First-principles data

Q: What does DFT-r2SCAN give for calcium chromium tungsten oxide (Ca2CrWO8) (I-4m2, No. 119)?
A: The electron effective mass is 2.32 electron masses.

Q: What does LAK give for a (110)-oriented surface of Na2PS3 (C2/m, No. 12) (film thickness 5.6 Å)?
A: The electron affinity is 1.76 eV.